crystal	space group	case	method	result	experiment
trigonal InGaAlSb3	P3m1, No. 156	-	PBEsol	lattice constant a 8.877 Å; lattice constant c 10.85 Å	-
Sc2GaN3	I4/mmm	Zr substituting for Ga, 1 in 5	PBEsol	lattice constant a 3.139 Å; lattice constant c 13.21 Å; mean distance from the doped site to its 6 nearest neighbours 2.218 Å; change in volume per atom 1.279 %	-
trigonal NbSn2S6	P-3m1, No. 164	As atom occupying a S lattice site (site 3 of 3), 1 in 24	r2SCAN+D3(BJ)	lattice constant a 3.575 Å; lattice constant c 17.68 Å; mean distance from the doped site to its 3 nearest neighbours 2.594 Å; change in volume per atom 0.278 %	-
monoclinic Ni2GeSi	P2_1/m, No. 11	Zn atom occupying a Si lattice site, 1 in 8	PBEsol	lattice constant a 5.266 Å; lattice constant b 3.328 Å; lattice constant c 5.711 Å; mean distance from the doped site to its 6 nearest neighbours 2.437 Å; change in volume per atom 0.385 %	-
3R-CuAlO2	-	Hg atom occupying a Cu lattice site, 1 in 7	r²SCAN	lattice constant a 2.852 Å; lattice constant c 17.40 Å; mean distance from the doped site to its 2 nearest neighbours 2.206 Å; change in volume per atom 3.127 %	-
tetragonal FeNi6In	P4/mmm, No. 123	Co atom occupying a Ni lattice site (next to 4 In and 8 Ni), 16.7% Co	PBEsol	lattice constant a 3.589 Å; lattice constant c 7.159 Å; mean distance from the doped site to its 12 nearest neighbours 2.596 Å; change in volume per atom 0.007 %	-
rhombohedral HfTiC2	R-3m, No. 166	Ag atom occupying a Ti lattice site, 1 in 7	LDA	lattice constant a 3.158 Å; lattice constant c 15.26 Å; mean distance from the doped site to its 6 nearest neighbours 2.256 Å; change in volume per atom 1.084 %	-
zinc-blende HgSe	F-43m, No. 216	-	PBEsol	lattice constant a 6.147 Å; density 7.996 g/cm³; mean distance to the nearest neighbour 2.662 Å; mean distance from Se to its 4 nearest neighbours 2.662 Å	a = 6.084 Å (zincblende, 298 K), density = 8.266 g/cm³ (tiemannite)
rhombohedral Y3Pd4	R-3, No. 148	-	r²SCAN	lattice constant a 13.21 Å; lattice constant c 5.723 Å	-
monoclinic MgZnO2	Cm, No. 8	-	PBE	lattice constant a 10.81 Å; lattice constant b 3.274 Å; lattice constant c 11.29 Å	-
InAlNSb	R3m	S substituting for Sb, 1 in 7	r²SCAN	lattice constant a 3.909 Å; lattice constant c 19.26 Å; mean distance from the doped site to its 4 nearest neighbours 2.496 Å; change in volume per atom -1.957 %	-
rhombohedral Mg2SnSiO6	R3, No. 146	Sb atom occupying a Si lattice site, 1 in 4	r²SCAN	lattice constant a 5.112 Å; lattice constant c 13.83 Å; mean distance from the doped site to its 6 nearest neighbours 2.103 Å; change in volume per atom 4.876 %	-